crystal  symmetry  theory  ΔH<sub>f</sub> [eV per atom]
ZnRuO<sub>4</sub>  P2/c, no. 13  DFT (r2SCAN)  -1.12